First-principles data

| crystal | case | functional | remark | result |
|---|---|---|---|---|
| substrate-free ZrO2 film 12 cation layers thick, cut parallel to the (110) plane of the monoclinic P21/c crystal | clean surface | r²SCAN+rVV10 | not checked against measurements | surface energy (mean of both faces) 1.7 J/m2; total energy relative to the bulk m-phase (P21/c) 344.0 meV per cation; absolute difference in E_vac between the top and bottom surfaces 0.00 eV |
| vacuum-separated Hf0.5Zr0.5O2 (010) slab containing 6 cation planes and constructed from the non-centrosymmetric orthorhombic structure (space group Pca2_1) | polar c axis, alternating Hf/Zr planes, 1 × (O → NH) per 27 Å² surface cell on each side | r²SCAN+rVV10 | not checked against measurements | surface energy (mean of both faces, relative to the crystal and free NH3 and H2O at 0 K) 2.9 J/m2; excess energy over the bulk monoclinic (P21/c) polymorph and free NH3 and H2O molecules at 0 K 845.3 meV per cation; E(parent bulk) − E(monoclinic P21/c bulk) 38.7 meV per cation; ΔE per O → NH substitution vs. the bare slab (NH3 in, H2O out, negative if favorable) 1.190 eV |
| vacuum-separated HfO2 (100) slab containing 6 cation planes and constructed from the non-centrosymmetric orthorhombic structure (space group Pca2_1) | P ∥ c, 4 H2O(ads) per face, 25 Å² cell | r²SCAN on r²SCAN+rVV10 geometries | the same calculation in r2SCAN+rVV10 missed its lab check | surface energy (mean of both faces, relative to the crystal and free H2O at 0 K) -1.0 J/m2; mean H2O uptake energy per molecule, relative to the adsorbate-free film (negative if downhill) -1.066 eV |